{"formula": "amorphous Al2O3 surface at a coverage of 7.2 F atoms per nm²", "case": "surface Al atom (bonded to F and 3 O; 1.6 Å below the adsorbate-free surface's top heavy atom) beside intact adsorbed aniline, at a coverage of 0.90/nm²", "xc": "r2SCAN ΔSCF on r2SCAN+rVV10 geometries", "remark": "its lab check passed, but had no case like this; one small patch, and a learned potential made the glass; the surface is metastable, as it has a lower form; a bond of the surface opens", "Al 2p3/2 binding energy shift relative to the substrate peak [eV]": -0.07, "initial-state component of the Al 2p3/2 binding energy shift with respect to the substrate line [eV]": -0.49, "Al 2p3/2 core-level shift from the substrate line (final-state part only) [eV]": 0.42}